Computed values

When an N atom (bonded to 2 C and Si, and to Zn of the surface) of intact adsorbed SiMe3(NMe2) on clean amorphous InGaZnO4 surface (coverage = 0.86/nm2) is calculated with r2SCAN ΔSCF on r2SCAN+rVV10 geometries (remark: not checked against measurements; one small patch, and a learned potential made the glass), the core-level N 1s binding-energy shift (relative to N bonded to 2 C and Si in gaseous SiMe3(NMe2)) is 1.60 eV, the initial-state part of the N 1s shift (relative to N bonded to 2 C and Si in gaseous SiMe3(NMe2)) is 3.05 eV and the final-state (screening) part of the N 1s shift (relative to N bonded to 2 C and Si in gaseous SiMe3(NMe2)) is -1.45 eV. We ran r2SCAN+rVV10 on the reaction MoF6 → MoF5* + F* at a full inhibitor layer of trimethoxy(propyl)silane (bound by Si(nPr)(OMe)3 + H* → SiC5H13O2* + CH4O; 2.8 per nm²) on amorphous SiO2 with 4.1 OH per nm² (1.45 nm² cell) (remark: not checked against measurements; an inhibitor lifts off the surface, over an unknown barrier; an unconfirmed saddle; includes a rearrangement of the surface; one patch of a glass that a learned potential made; the slab has a lower form) and found that its transition-state energy (relative to the separated reactants) is 1.02 eV and its activation barrier (from the adsorbed state) is 1.35 eV. When HCN* → CN* + H* on Ru(10-11) is calculated with harmonic transition-state theory on rev-vdW-DF2 (remark: this method missed its lab check on barriers), the log10 of the forward rate constant in s⁻¹ (200 °C) is 8.9, the log10 of the forward rate constant in s⁻¹ (300 °C) is 9.7, the log10 of the forward rate constant in s⁻¹ (400 °C) is 10.2, the log10 of the backward rate constant in s⁻¹ (300 °C, per site at unit coverages) is 5.6 and the log10 of the reaction probability per collision from the gas (300 °C) is 0.0. When nickel on the hafnium site in monoclinic HfO2 (charge +1, spin 1/2, about C1 symmetry, nucleus: O with 1 Ni at 1.87 Å and 3 Hf at 2.18 to 2.31 Å, 3.82 Å from the atom with the most spin) is calculated with hybrid DFT (HSE06) (remark: a lower, rearranged state exists; the ground state is unsure), the net p spin on the atom (in its PAW sphere) is -0.010 electrons.